We ran DFT-HSE06 on a Te substitutional on P (TeP) in AlInP2 in P-4m2, no. 115 and found that its distance from the Te atom to its nearest neighbour, Al (charge +1) is 2.67 Å and its displacement of the Te atom from the lattice site (charge +1) is 0.03 Å.